compound & space group & case & functional & remark & result \\
\hline
LuPt2B & P6222 & negative charge carriers (e⁻) & HSE06 + spin-orbit coupling & - & S at carrier concentration 1e+18 cm⁻³ and T = 300 K 22 μV K⁻¹; S at carrier concentration 1e+19 cm⁻³ and T = 300 K 22 μV K⁻¹; S at carrier concentration 1e+20 cm⁻³ and T = 300 K 18 μV K⁻¹; S at carrier concentration 1e+21 cm⁻³ and T = 300 K -30 μV K⁻¹ \\
Ba3Lu4O9 & R3 & negative charge carriers (e⁻) & HSE06 + spin-orbit coupling & - & S at carrier concentration 1e+18 cm⁻³ and T = 300 K -402 μV K⁻¹; S at carrier concentration 1e+19 cm⁻³ and T = 300 K -211 μV K⁻¹; S at carrier concentration 1e+20 cm⁻³ and T = 300 K -70 μV K⁻¹; S at carrier concentration 1e+21 cm⁻³ and T = 300 K -58 μV K⁻¹ \\
Na2TiO3 & C2/c & negative charge carriers (e⁻) & HSE06 + spin-orbit coupling & - & S at carrier concentration 1e+18 cm⁻³ and T = 300 K -638 μV K⁻¹; S at carrier concentration 1e+19 cm⁻³ and T = 300 K -440 μV K⁻¹; S at carrier concentration 1e+20 cm⁻³ and T = 300 K -247 μV K⁻¹; S at carrier concentration 1e+21 cm⁻³ and T = 300 K -90 μV K⁻¹ \\
Ba2SrTi2O7 & I4/mmm & electrons & HSE06 + spin-orbit coupling & - & S at carrier concentration 1e+18 cm⁻³ and T = 300 K -509 μV K⁻¹; S at carrier concentration 1e+19 cm⁻³ and T = 300 K -312 μV K⁻¹; S at carrier concentration 1e+20 cm⁻³ and T = 300 K -131 μV K⁻¹; S at carrier concentration 1e+21 cm⁻³ and T = 300 K -26 μV K⁻¹ \\
germanium telluride (GeTe) & Pnma & hole-type charge carriers & r2SCAN + spin-orbit coupling & The undoped crystal's own electrons and holes change the coefficient by 10 μV/K or more up to 10¹⁹ per cm³ at 600 K and up to 10²⁰ at 900 K, and the second set's often at heavier doping and lower temperature too. Those values, of which some even have their sign reversed, hang on the gap, and on giving electrons and holes the same relaxation time. r2SCAN usually makes a gap too narrow. HSE06 gives these bands a gap of 0.48 eV & S at carrier concentration 1e+18 cm⁻³ and T = 300 K 411 μV K⁻¹; S at carrier concentration 1e+19 cm⁻³ and T = 300 K 227 μV K⁻¹; S at carrier concentration 1e+20 cm⁻³ and T = 300 K 84 μV K⁻¹; S at carrier concentration 1e+21 cm⁻³ and T = 300 K 29 μV K⁻¹ \\
KMg(NH)(NH2) & Pnma & negative charge carriers (e⁻) & HSE06 + spin-orbit coupling & - & S at carrier concentration 1e+18 cm⁻³ and T = 300 K -383 μV K⁻¹; S at carrier concentration 1e+19 cm⁻³ and T = 300 K -194 μV K⁻¹; S at carrier concentration 1e+20 cm⁻³ and T = 300 K -59 μV K⁻¹ \\
LaAsO4 & I41/a & holes & r2SCAN + spin-orbit coupling & The holes are so heavy that they may hop rather than move in bands, which the calculation assumes & S at carrier concentration 1e+18 cm⁻³ and T = 300 K 808 μV K⁻¹; S at carrier concentration 1e+19 cm⁻³ and T = 300 K 610 μV K⁻¹; S at carrier concentration 1e+20 cm⁻³ and T = 300 K 412 μV K⁻¹; S at carrier concentration 1e+21 cm⁻³ and T = 300 K 222 μV K⁻¹ \\
SrCd2P2 & P-3m1 & hole-type charge carriers & r2SCAN + spin-orbit coupling & - & S at carrier concentration 1e+18 cm⁻³ and T = 300 K 466 μV K⁻¹; S at carrier concentration 1e+19 cm⁻³ and T = 300 K 278 μV K⁻¹; S at carrier concentration 1e+20 cm⁻³ and T = 300 K 129 μV K⁻¹; S at carrier concentration 1e+21 cm⁻³ and T = 300 K 37 μV K⁻¹ \\
LiYMo2O8 & P-1 & holes & r2SCAN + spin-orbit coupling & The holes are so heavy that they may hop rather than move in bands, which the calculation assumes & S at carrier concentration 1e+18 cm⁻³ and T = 300 K 759 μV K⁻¹; S at carrier concentration 1e+19 cm⁻³ and T = 300 K 560 μV K⁻¹; S at carrier concentration 1e+20 cm⁻³ and T = 300 K 362 μV K⁻¹; S at carrier concentration 1e+21 cm⁻³ and T = 300 K 164 μV K⁻¹ \\
K4CdAs2 & R-3m & negative charge carriers (e⁻) & r2SCAN + spin-orbit coupling & The undoped crystal's own electrons and holes change the coefficient by 10 μV/K or more up to 10¹⁸ per cm³ at 900 K, and the second set's often at heavier doping and lower temperature too. Those values hang on the gap, and on giving electrons and holes the same relaxation time. r2SCAN usually makes a gap too narrow. HSE06 gives these bands a gap of 1.28 eV & S at carrier concentration 1e+18 cm⁻³ and T = 300 K -324 μV K⁻¹; S at carrier concentration 1e+19 cm⁻³ and T = 300 K -145 μV K⁻¹; S at carrier concentration 1e+20 cm⁻³ and T = 300 K -40 μV K⁻¹ \\
CdO & F-43m & electrons & HSE06 + spin-orbit coupling & - & S at carrier concentration 1e+18 cm⁻³ and T = 300 K -257 μV K⁻¹; S at carrier concentration 1e+19 cm⁻³ and T = 300 K -97 μV K⁻¹; S at carrier concentration 1e+20 cm⁻³ and T = 300 K -28 μV K⁻¹ \\
BaIn2P2 & P21/m & negative charge carriers (e⁻) & HSE06 + spin-orbit coupling & - & S at carrier concentration 1e+18 cm⁻³ and T = 300 K -397 μV K⁻¹; S at carrier concentration 1e+19 cm⁻³ and T = 300 K -205 μV K⁻¹; S at carrier concentration 1e+20 cm⁻³ and T = 300 K -61 μV K⁻¹ \\